* tetragonal P42/nmc Hf₀.₅Zr₀.₅O₂ with Sr substituting 3.12% of the cation sites and charge-compensating vacancies on 1.56% of the O sites, clamped to the polar phase's (001) plane at 0% biaxial strain, in its own lowest orientation, one quasi-random Zr16Hf15SrO63 cell: r2SCAN+rVV10 (remark: the tetragonal cell is distorted, and is tetragonal only on average) average QTAIM atomic charge of Sr 1.60 e, average QTAIM atomic charge of Hf 2.73 e, average QTAIM atomic charge of Zr 2.69 e, average QTAIM atomic charge of O -1.36 e
* Sr-doped polar orthorhombic ZrO₂ (Pca2₁) with Sr on 6.25% of cation sites and charge-compensating vacancies on 3.12% of O sites, (001) film at 0% biaxial strain, one quasi-random Zr30Sr2O62 cell: r2SCAN+rVV10 average QTAIM atomic charge of Sr 1.60 e, average QTAIM atomic charge of Zr 2.68 e, average QTAIM atomic charge of O -1.35 e
* tetragonal (P42/nmc) HfO2 with Sr on 6.25% of the cation sites and compensating vacancies on 3.12% of the O sites, clamped to the polar phase's (111) plane at -2% biaxial strain, in its own lowest orientation, one quasi-random Hf30Sr2O62 cell: r2SCAN+rVV10 (remark: the tetragonal cell is distorted, and is tetragonal only on average) average QTAIM atomic charge of Sr 1.60 e, average QTAIM atomic charge of Hf 2.72 e, average QTAIM atomic charge of O -1.37 e
* Sr-doped polar orthorhombic HfO₂ (Pca2₁) with Sr on 3.12% of cation sites and charge-compensating vacancies on 1.56% of O sites, clamped to the polar phase's (001) plane at +1% biaxial strain, in its own lowest orientation, one quasi-random Hf31SrO63 cell: r2SCAN+rVV10 average QTAIM atomic charge of Sr 1.59 e, average QTAIM atomic charge of Hf 2.73 e, average QTAIM atomic charge of O -1.37 e
* Sr-doped polar orthorhombic ZrO₂ (Pca2₁) with Sr on 3.12% of cation sites and charge-compensating vacancies on 1.56% of O sites, clamped to the polar phase's (111) plane at +3% biaxial strain, in its own lowest orientation, one quasi-random Zr31SrO63 cell: r2SCAN+rVV10 average QTAIM atomic charge of Sr 1.59 e, average QTAIM atomic charge of Zr 2.69 e, average QTAIM atomic charge of O -1.35 e
* Sr-doped polar orthorhombic ZrO₂ (Pca2₁) with Sr on 9.38% of cation sites and charge-compensating vacancies on 4.69% of O sites, stress-free, one quasi-random Zr29Sr3O61 cell: r2SCAN+rVV10 average QTAIM atomic charge of Sr 1.60 e, average QTAIM atomic charge of Zr 2.68 e, average QTAIM atomic charge of O -1.35 e
* tetragonal (P42/nmc) HfO2 with Sr on 6.25% of the cation sites and compensating vacancies on 3.12% of the O sites, stress-free, one quasi-random Hf30Sr2O62 cell: r2SCAN+rVV10 (remark: the tetragonal cell is distorted, and is tetragonal only on average) average QTAIM atomic charge of Sr 1.60 e, average QTAIM atomic charge of Hf 2.73 e, average QTAIM atomic charge of O -1.37 e